{"compound": "Bi1 Li1 Se1 Te1", "space_group": "Pmn2_1, orthorhombic", "system": "(100) slab, slab thickness = 8.9 Å", "method": "DFT (LDA)", "electron affinity χ [eV]": 4.49}
{"compound": "In1 Te1", "system": "freestanding sheet", "method": "DFT-PBEsol", "electron affinity χ [eV]": 4.11}
{"compound": "Ca3PbF8", "space_group": "P4/mmm", "system": "Au substituting for Pb, 1 in 4", "method": "DFT-PBE", "substitutional energy [eV]": 5.60}
{"compound": "Al1 Ga4 P5", "space_group": "Imm2, orthorhombic", "method": "revPBE", "remark": "doubtful", "average electron effective mass [mₑ]": 0.35}
{"compound": "LaLuO2Cl2", "space_group": "Imma", "method": "DFT-PBE", "average distance from Lu to its 4 nearest neighbors [Å]": 2.205}
{"compound": "Al1 Ga1 In2 N4", "space_group": "P3m1, trigonal", "system": "(11-20) slab, slab thickness = 8.4 Å", "method": "DFT-PBE", "ionisation energy [eV]": 5.39}
{"compound": "AlIn", "space_group": "P4/mmm", "method": "DFT-PBE", "D(E) averaged from about 0.4 eV below to about 0.4 eV above EF [states/eV per atom]": 0.443, "unscreened plasma energy averaged over polarisation directions [eV]": 11.59, "intraband plasma frequency ωp (E ∥ ab) [eV]": 11.14, "ħω_p,c [eV]": 12.45, "ρ0λ averaged over transport directions [10⁻¹⁶ Ω m²]": 5.983, "ρλ perpendicular to the c-axis [10⁻¹⁶ Ω m²]": 6.444}
{"compound": "Ba1 N2 Na4", "space_group": "Fddd, orthorhombic", "system": "O_N defect, 1 of 8 replaced", "method": "PBEsol+D3(BJ)", "theoretical electronic gap between occupied and empty levels [eV]": 0.000}